tetragonal HfCoSi in #139, (100) face, film 3.7 angstroms in thickness by mBEEF => work function 4.57 eV
RhAl3 in P63/mmc, (0001) surface, 15.5 Å film by r²SCAN => work function 3.99 eV
CaMg₂Cu₄, (100)-oriented film, ≈13-Å-thick layer, indices in the ordered crystal's lattice basis by LDA => work function 4.24 eV
orthorhombic TiNi₅ in #65, (010) face, film 5.3 angstroms in thickness by MS-PBEl => work function 4.40 eV
hexagonal Ag₃Cu in #187, (112̄0) face, film 8.4 angstroms in thickness by HSEsol => work function 4.13 eV
orthorhombic Ca₃Pd in #62, (010) face, film 9.6 angstroms in thickness by HSE06 => work function 2.71 eV
orthorhombic SrCa₂In₂Ge in #63, (010) face, film 17.5 angstroms in thickness by rev-vdW-DF2 => work function 2.81 eV
tetragonal Ag₂In₂Sn in #127, (101) face, film 9.1 angstroms in thickness by r²SCAN => work function 4.06 eV